- restructured bare β-Si3N4(0001) surface, one impact of a neutral 35 eV Ar atom, perpendicular incidence, impact site 0.1 Å from the centre of the largest hollow among the top atoms, path missing N (1.7 Å below the top) by 0.24 Å and Si (1.9 Å below the top) by 1.54 Å, slab temperature 0 K, depth origin at the host's highest atom, increasing downward: r2SCAN molecular dynamics (remark: one trajectory, not a mean) gain in potential energy (at 269.9 fs) 6.08 eV
- GaAs(110), with one OH on each top Ga and one H on each top As, recoil ejection of Ga(OH) from the surface, kick along the outward normal to the group Ga(OH) as a whole, which has 3 Ga-As bonds to the surface and whose Ga lies 1.94 Å below the highest atom, 1.35 nm² cell at 0 K, one trajectory after a recoil of 6.641 eV: r2SCAN molecular dynamics (remark: may be off, as the trajectory didn't conserve energy well) gain in potential energy (at 13.3 fs) 0.57 eV, gain in potential energy (at 28.3 fs) 1.60 eV, gain in potential energy (at 44.8 fs) 2.63 eV, gain in potential energy (at 62.8 fs) 3.34 eV, gain in potential energy (at 86.8 fs) 4.07 eV, gain in potential energy (at 118.3 fs) 4.83 eV